Calculated properties

rev-vdW-DF2 gives substitutional Sb on the Ta site 0.9 Å below the N-terminated ε-TaN(10-11) surface (Sb relaxes off the site) (remark: this method missed its lab check on pure metals; metastable, as a structure with a displaced host atom lies lower) an E_form(Sb_Ta) with respect to SbH3(g) − 3/2 H2(g) and solid Ta of 0.97 eV and a seg. energy (ref. like site at depth 3.3 Å, negative favors this site) of -2.33 eV.

r²SCAN+rVV10 on rescaled rev-vdW-DF2 geometries predicts that I_Ni in NiAl(100) (Al-terminated, site depth 4.3 Å) (remark: the same calculation in rev-vdW-DF2 missed its lab check on pure metals; the clean slab may be magnetic) has a formation energy of substitutional I on the Ni site, with μ_I from gas-phase HI − ½ H2 and μ_Ni from ferromagnetic bulk Ni of 6.54 eV.

r²SCAN+rVV10 on rescaled rev-vdW-DF2 geometries gives a single Ag-for-Ti substitution 0.8 Å under the mixed Si–Ti termination of TiSi(210) (axes b < c < a) (remark: the same calculation in rev-vdW-DF2 missed its lab check on pure metals) a substitution energy of Ag for Ti relative to bulk Ag and bulk Ti of 2.29 eV and a seg. energy (ref. like site at depth 5.1 Å, negative favors this site) of -1.26 eV.

rev-vdW-DF2 predicts that Br_Ti in the outermost plane of the mixed Si/Ti-terminated C54-TiSi2(131) surface (axes a < b < c, Br relaxes off the site) (remark: this method missed its lab check on pure metals; metastable, as the impurity lies lower away from the site) has an E_f(Br_Ti) vs. HBr(g) − 0.5 H2(g) and solid Ti of 0.21 eV.